{"formula": "third transition state in the aqueous cleavage of the Si-O bond of Si(OH)3-OH by water (helped by NH3)", "case": "3 further explicit waters, etchant at 1 mol/L, associative path; at this point: H transfer", "xc": "B3LYP-D4/C-PCM", "Si-O bond distance (bond to the leaving group) [Å]": 1.843, "magnitude of the imaginary frequency ν‡ [cm-1]": 587}
{"formula": "hydroxylated α-Al2O3(0001) surface bearing 15.3 bridging OH per nm²", "case": "reaction OH* + N2H4 → NHNH2* + H2O (surface group's replacement), lateral cell size 1.37 nm²", "xc": "r2SCAN+rVV10", "remark": "the product isn't quite the equation's", "change in zero-point energy from isolated reactants to isolated products [eV]": -0.15}
{"formula": "Ni at the Cu(111)/Ta2N(0001) coincidence interface (trigonal Ta2N, Ta-terminated)", "case": "Cu replaced by a solute atom 3.2 Å from the interface, coverage one solute per 0.72 nm², 13 and 9 surface cells matched, relative rotation 13.9°, Ta2N strained -1.2% and -1.2%", "xc": "DFT-r2SCAN", "remark": "not checked against measurements; an idealized interface, with no sites tried inside the Ta2N", "ΔE_seg (bulk Cu substitutional reference, negative = exothermic segregation) [eV]": 0.05}
{"formula": "reaction Ir(MeCp)(cod)* → Ir(cyclo[CCH2CH2CHCHCH2CH2CH])(MeCp)* + H* on Ir(111) precovered with 7.4 O per nm²", "case": "1.61 nm² cell, cod: 1,5-cyclooctadiene", "xc": "optB88-vdW//rev-vdW-DF2", "remark": "the same calculation in rev-vdW-DF2 missed its lab check on clean surfaces' barriers; any barrier to entering the layer is left out", "apparent activation energy relative to the gas-phase reactant [eV]": -0.09}
{"formula": "amorphous HfO2 with 6.7 F per nm²", "case": "F atom (bonded to W; one of 3 alike) of intact adsorbed WF6, coverage 0.84 per nm²", "xc": "PBEsol ΔSCF on r2SCAN+rVV10 geometries", "remark": "its lab check passed, but had no case like this; one small patch, and a learned potential made the glass; the surface is metastable, as it has a lower form; a bond of the surface opens", "EB(F 1s) (adsorbate-free surface E_vac = 0, calibrated to one experimental line) [eV]": 690.80}
{"formula": "wurtzite GaN", "sg": "P63mc, No. 186", "case": "B_Ga–In_Ga center, charge state 0", "xc": "DFT-r2SCAN", "remark": "such values missed their lab check, which had only other elements", "initial-state Ga 2p core-level binding energy shift relative to the pristine crystal for an atom 2.7 Å from the defect center [eV]": 0.09, "initial-state Ga 2p core-level binding energy shift relative to the pristine crystal for an atom 3.5 Å from the defect center [eV]": 0.07, "initial-state chemical shift of the Ga 2p binding energy with respect to the defect-free host, averaged over 4 atoms located 4.1 Å from the center of the defect [eV]": 0.08, "initial-state Ga 2p core-level binding energy shift relative to the pristine crystal for an atom 4.7 Å from the defect center [eV]": 0.05}
{"formula": "reaction intermediate for aqueous-phase cleavage of In-N in InCl2(H2O)-NHIn(OH)2(H2O) by HF together with H3O⁺, as a cluster model of InN", "case": "3 further explicit waters, etchant at 1 mol/L, its parts already together, a path on which the metal first binds the new group; at this point: with the bond whole and a new group other than water on the metal", "xc": "B3LYP-D4/C-PCM", "In-N bond distance (bond to the leaving group) [Å]": 2.162, "indium–fluorine distance in the new bond [Å]": 2.085, "bond angle between the newly attached and departing groups [deg]": 111}
{"formula": "diamond cubic Si", "case": "C_Si–S_Si center, total magnetic moment 1 μB for q = +1 and 0 μB for q = 0", "xc": "r2SCAN + one-dimensional multiphonon theory with HSE06 coupling", "remark": "from an extrapolated curve; other routes probably dominate; such values missed their lab check badly, and real capture can be far faster", "direct multiphonon hole capture cross-section at 300 K, charge state 0 [cm²]": 8.2e-15}
{"formula": "Cu3Al", "sg": "Pmmn", "case": "free-standing 0.49 nm diameter [001] nanowire, with the a axis shorter than b, 7 atoms per repeat, as Al2Cu5", "xc": "PBEsol on rescaled r2SCAN geometries", "remark": "partly reconstructed from the ideal cut; run without spin, though it may be magnetic", "DOS at EF [states/(eV atom)]": 0.866}
{"formula": "the reaction HCHO* → CH2* + O* on Ru(0001) precovered with 1.3 dmbd per nm²", "case": "1.59 nm² cell, dmbd: 2,3-dimethylbutadiene", "xc": "harmonic transition-state theory on r2SCAN+rVV10//rev-vdW-DF2", "remark": "the same calculation in rev-vdW-DF2 missed its lab check on clean surfaces' barriers; any barrier to entering the layer is left out", "common logarithm of the reaction probability per surface collision from the gas phase at 300 °C, layer blocking not included": 0.0}
{"formula": "a Si vacancy near the interface of SiO2 on 4H-SiC(1-100)", "case": "2.1 Å into the 4H-SiC from interface 2, at a site bonded to 4 C", "xc": "DFT-r2SCAN", "remark": "one site in one model; a metastable level in HSE06; the same calculation in HSE06 missed its lab check", "Et − Ev (-1/-2), 4H-SiC [eV]": 2.27}
{"formula": "ordered In0.25Al0.75As", "sg": "P-43m, No. 215", "case": "La_Al, atomically ordered alloy", "xc": "DFT-HSE06", "nearest-neighbour distance dNN of La (neighbour: As), charge 0 [Å]": 2.85, "off-center distance of the La dopant, charge state 0 [Å]": 0.08}
{"formula": "(10-10) α-quartz SiO2 bearing 7.6 vicinal OH groups per nm²", "case": "etch step (*O)3Si(OH) + HF(g) + NH3(g) → (*O)3SiF + H2O(g) + NH3(g) (HF replacing OH, with NH3 as the proton's relay), 1.31 nm² slab model", "xc": "RPBE//r2SCAN+rVV10", "remark": "not checked against measurements; a proton is already shared or passed in the adsorbed state", "coadsorption energy E_coads of both reactant molecules (negative = bound) [eV]": -0.97}
{"formula": "IrSi", "sg": "Pnma", "case": "Na on Si's site, rich limits set by the pure elements or spontaneous vacancies, ignoring other compounds", "xc": "optB86b-vdW on r2SCAN geometries", "remark": "not checked against measurements; may not be converged with the cell's size", "heat of solution of bulk sodium at the Ir-rich limit [eV]": 2.22, "heat of solution of bulk sodium at the Si-rich limit [eV]": 3.51}
{"formula": "H interstitial in amorphous In-Si-Zn-O (In:Si:Zn = 3:1:2)", "case": "charge state 0, H bonded to Zn (1.76 Å) and In (2.43 Å), closest O 1.99 Å away from H", "xc": "DFT-r2SCAN", "remark": "a learned potential made the glass", "q_Bader(H) [e]": -0.12}
{"formula": "anatase TiO2(001) hydroxylated to 4.7 terminal OH groups/nm²", "case": "surface Ti atom (bonded to 5 O, and to N of the adsorbate; 1.6 Å below the adsorbate-free surface's top heavy atom) beside intact adsorbed BuNH2, 0.78 nm⁻² coverage", "xc": "HSE06 ΔSCF on r2SCAN+rVV10 geometries", "remark": "the real surface's full reconstruction is left out; at best metastable, as a reacted form is lower; less sure for a transition metal in a compound", "Ti 2p3/2 relative binding energy (substrate line set to zero) [eV]": -0.22}
{"formula": "LaCl3(10-10)", "case": "reaction La* + 3 Cl* + 3 CF3COOH(g) → La vacancy + La(CF3COO)3(g) + 3 HCl(g) at a top La atom (originally bonded to 8 Cl), 1.96 nm² cell", "xc": "r2SCAN+rVV10", "remark": "this method missed its lab check on which materials etch", "overall reaction energy per removed atom [eV]": 4.41}
{"formula": "silicon at the coincidence-lattice interface of iridium (111) with the aluminum-terminated (0001) face of α-phase Al2O3", "case": "solute coverage 1 atom per 0.77 nm², 3:1 coincidence cell, 30° rotation, Al2O3 strained -1.1% and -1.1%", "xc": "DFT-PBEsol", "remark": "not checked against measurements; an idealized interface, with no sites tried inside the Al2O3; the cell's two interfaces act on each other across the thin layer", "solute segregation energy to the lowest-energy site from a substitutional site in bulk Ir (negative if bound) [eV]": -1.48}
{"formula": "ZB GaAs", "case": "Te_As–v_Ga center, charge -1, spin 1/2, about Cs symmetry, nucleus: As with 4 Ga at 2.45 to 2.47 Å, 4.05 Å from the atom with the most spin", "xc": "DD-PBE0 on HSE06 geometries", "remark": "sensitive to the k-mesh; rough, as it's sensitive to the k-mesh", "⁷⁵As NQCC [MHz]": 7.97}
{"formula": "amorphous In-Zn-O with In:Zn = 5:1", "case": "O atom (neighbours In at 2.07 Å (which has 5 O), In at 2.10 Å (6 O), In at 2.20 Å (6 O)), sample from quench run 2, no defects, structurally rearranged to lower energy, line broadening of 1 eV, absolute energy scale set by the measured peak of ZnO", "xc": "r2SCAN with half a core hole", "remark": "not checked against measurements; a learned potential made the glass", "O K-edge absorption intensity at the top of peak 1 of 4 (as a cross section) [Mb]": 0.96, "oxygen K-edge photoabsorption cross section at peak 2 of 4 [Mb]": 0.80, "O K-edge absorption cross section at the 3rd of 4 peaks [Mb]": 1.02, "cross section at the 4th of 4 maxima in the O K-edge XANES [Mb]": 0.48}
{"formula": "non-crystalline In–Ga–Zn oxide with [In]:[Ga]:[Zn] = 1:1:4", "case": "Zn atom (neighbours O at 1.88, 1.89 and 1.91 Å; nearest metal Zn at 2.87 Å; 2.3 Å from the defect) at an O vacancy holding one H (charge 0; as H on metal; the missing O was bonded to 1 Ga and 2 Zn; nearest metals Ga at 1.9 Å, Zn at 2.0 Å, Zn at 2.3 Å, In at 2.8 Å and Zn at 3.5 Å)", "xc": "LAK on r2SCAN geometries", "remark": "not checked against measurements; a learned potential made the glass; it may ionize in a larger cell; the isotropic part lacks core polarization; this form is never the stable one in HSE06", "isotropic HFCC of ⁶⁷Zn [MHz]": 10.2, "smallest-magnitude principal value of the ⁶⁷Zn hyperfine tensor [MHz]": 8.5, "zinc-67 principal hyperfine parameter A of intermediate magnitude [MHz]": 9.3, "largest-magnitude principal value of the ⁶⁷Zn hyperfine tensor [MHz]": 12.7}
{"formula": "parallel MgCl2 on SnS2 bilayer at the 50% point between AbC AbC and AbC BcA stacking", "case": "sites labeled bottom to top, uppercase for anions and lowercase for cations, strained to the same lattice parameter", "xc": "rev-vdW-DF2", "remark": "not checked against measurements", "ΔE_stack vs. AbC AbC [meV per unit cell]": 11.98, "interlayer spacing d (between the facing atomic planes) [Å]": 3.201, "potential step ΔV (upper minus lower vacuum) [mV]": 96.9}
{"formula": "CuI", "sg": "F-43m, No. 216", "case": "shear plane (111), shear direction [-1-12], remaining stresses zero", "xc": "DFT-r2SCAN", "relative volume change at 1.4% shear strain [%]": 0.0, "relative volume change at 3.5% shear strain [%]": 0.0, "relative volume change at 7% shear strain [%]": -0.1, "relative volume change at 10.5% shear strain [%]": -0.2, "relative volume change at 14% shear strain [%]": -0.3, "relative volume change at 17.5% shear strain [%]": -0.4}
{"formula": "TiN", "sg": "Fm-3m", "case": "K migration by the vacancy mechanism, on Ti's site, paired with a vacancy of Ti", "xc": "DFT-r2SCAN", "remark": "this method missed its lab check", "activation energy of diffusion at a fixed vacancy concentration [eV]": 3.57}